Computed values

formula	space group	system	method	remark	result
Na<sub>7</sub>Be<sub>8</sub>GaCmO<sub>4</sub>(AsO<sub>4</sub>)<sub>7</sub>	C2, monoclinic	-	PBE0	the magnetic order is undecided	largest atomic moment 6.43 μB; magnetisation 0.12 T
Ru<sub>2</sub>VSi	Fm-3m, cubic	spin polarisation off	r2SCAN meta-GGA	-	volume 13 Å³/atom